| crystal | space group | method | mean Fermi velocity [10⁵ m/s] |
|---|---|---|---|
| Nb2RuPt | P4/mmm | r2SCAN | 4.547 |